{"formula": "tetragonal BaAl₂ZrO₆", "sg": "P4/mmm, tetragonal", "xc": "PBE", "computed minimum vertical band gap [eV]": 2.095}
{"formula": "ZnAl₂O₄ spinel", "case": "-2.4% equibiaxial strain in (001), other strain components zero", "xc": "HSE06@PBE", "computed bandgap [eV]": 6.11}